Calculated properties

Q: What does PBEsol give for Li3H2F (space group Immm, #71)?
A: The vt (polycrystal) is 5.554 km/s and the Debye temperature from elastic constants is 905.5 K.

Task: estimate the PBEsol result for VFeF6 (space group R-3, #148).
Answer: vt (polycrystal) 2.842 km/s and Debye temperature from elastic constants 381.0 K

Q: What does r²SCAN give for CsInTe2 (space group C2, #5)?
A: The vt (polycrystal) is 0.931 km/s and the Debye temperature from elastic constants is 83.02 K.

Task: estimate the MACE-MPA-0 (machine-learned potential) result for TaMo2Cu6Al3 (space group Cmmm, #65).
Answer: vt (polycrystal) 2.578 km/s and Debye temperature from elastic constants 363.5 K

Task: estimate the PET-MAD-S 1.6+D3(BJ) (machine-learned potential) result for Ba2ZnAsP (space group Ima2, #46).
Answer: vt (polycrystal) 1.704 km/s and Debye temperature from elastic constants 186.2 K

Task: estimate the PBEsol result for Y3ScP4 (space group Pm-3m, #221).
Answer: vt (polycrystal) 3.833 km/s and Debye temperature from elastic constants 457.3 K

Task: estimate the PBEsol result for AlPS2TeSe (space group P1, #1) (1 + 1 superlattice).
Answer: vt (polycrystal) 1.886 km/s and Debye temperature from elastic constants 211.9 K

Q: What does PBEsol give for SrGaAlTe2S2 (space group Pnc2, #30)?
A: The vt (polycrystal) is 1.829 km/s and the Debye temperature from elastic constants is 200.9 K.

Task: estimate the PBEsol result for TaNbCo2SiGe (space group I-4).
Answer: vt (polycrystal) 3.492 km/s and Debye temperature from elastic constants 472.2 K

Task: estimate the PET-OMAD-S (machine-learned potential) result for Rb2CsKAg4Te4 (space group C2/m).
Answer: vt (polycrystal) 1.650 km/s and Debye temperature from elastic constants 169.0 K

Task: estimate the PET-OMat-S (machine-learned potential) result for ZrTi2Co6Ge3 (space group Immm, #71).
Answer: vt (polycrystal) 2.959 km/s and Debye temperature from elastic constants 420.0 K

Q: What does r²SCAN give for Sr6Ir3Zn2Cd (space group Cm, #8)?
A: The vt (polycrystal) is 1.307 km/s and the Debye temperature from elastic constants is 135.0 K.